First-principles data

Si(110) with an overlayer of SiO2, Si atom (bonded to 1 H at 1.60 Å, 1 O at 1.61 Å and 2 Si at 2.29 to 2.33 Å; bonded to the added H; 1.2 Å into the Si from the interface) at interstitial H (charge +1; 1.7 Å into the Si from the interface) in a stack; HSE (remark: one small model of the interface); IAO partial charge on Si in the ground state: 0.79 e
amorphous SiO2 on amorphous InGaZnO4 (model 2), Si atom (bonded to 1 H at 1.48 Å and 3 O at 1.62 to 1.64 Å; bonded to the added H; 0.8 Å into the amorphous SiO2 from the interface) at an O vacancy with added H (charge +1; 0.1 Å into the amorphous SiO2 from the interface) in a stack; HSE (remark: one small model of the interface; includes a wider rearrangement of the stack); IAO partial charge on Si in the ground state: 1.56 e
nitrided SiO2 on Si0.75Ge0.25(110) coherently strained to Si, Si atom (bonded to 2 Si at 2.34 to 2.38 Å and 1 Ge at 2.40 Å; 0.0 Å from the defect's centre; 0.3 Å into the Si0.75Ge0.25 from the interface) at a Si dangling bond (backed by two Si and one Ge) (charge -1; 0.3 Å into the Si0.75Ge0.25 from the interface) in a stack; HSE (remark: one small model of the interface); IAO partial charge on Si in the ground state: -0.29 e
Si0.5Ge0.5 grown pseudomorphically on Si(001), Si atom (bonded to 3 Si at 2.34 to 2.35 Å and 1 Ge at 2.38 Å; 4.6 Å from the defect's centre; 7.7 Å into the Si0.5Ge0.5 from the other interface) at interstitial H (charge -1; 7.9 Å into the Si0.5Ge0.5 from the interface) in a stack; HSE (remark: one small model of the interface); IAO partial charge on Si in the ground state: 0.01 e
layer of (001)-oriented m-HfO2 with an amorphous SiO2 underlayer, Si atom (bonded to 3 O at 1.60 to 1.66 Å and 1 Si at 2.38 Å; 1.4 Å from the defect's centre; 1.4 Å into the amorphous SiO2 from the interface) at an O vacancy (charge 0; 1.9 Å into the amorphous SiO2 from the interface) in a stack; HSE (remark: one small model of the interface); IAO partial charge on Si in the ground state: 1.35 e
ZrO2/SiO2/Si(001), Si atom (bonded to 2 O at 1.63 to 1.64 Å and 2 Si at 2.32 to 2.37 Å; 4.4 Å from the defect's centre; 0.5 Å into the Si from the Si/SiO2 interface at the channel's upper face) at interstitial H (charge +1; 1.0 Å into the amorphous SiO2 from the Si/SiO2 interface at the channel's upper face) in a stack; HSE (remark: one small model of the interface); IAO partial charge on Si in the ground state: 1.07 e